1. IrCe2Ge (P21/m): MACE-MPA-0 (machine-learned potential) volume 23.7 Å³ per atom